Calculated properties

Within WC, ordered PtNiGe₀.₅Si₁.₅ [Pm, monoclinic] is found to have a N(E) within ~0.2 eV of E_F of 0.341 states/eV per atom.
Within PBEsol, PdSn [Pnma, orthorhombic] (ε_biax = +0.5% in the (010) plane) is found to have a N(E) within ~0.2 eV of E_F of 0.239 states/eV per atom, a ΔE vs. the undeformed cell of 0.306 meV/atom and an average in-plane stress (tensile positive) of 0.381 GPa.